First-principles data

- Cd4ZnSe5 (I-4m2, no. 119), P substituting for Se (P_Se) (site 1 of 3), 10% P doping: r²SCAN (remark: doubtful) total spin magnetic moment of the cell 0.339 Bohr magnetons, highest spin magnetic moment among all atomic sites 0.093 Bohr magnetons